With VASP (PBEsol), we obtain for aluminum-doped 4H-SiC with a doping concentration of 10^20.35 cm⁻³, grown at 1200 °C and anion share 1 a log10 hole carrier concentration (cm-3) of 20.35, a decimal logarithm of the compensation charge density in cm⁻³ of 16.73 and a chemical-potential supersaturation of 0.570 eV.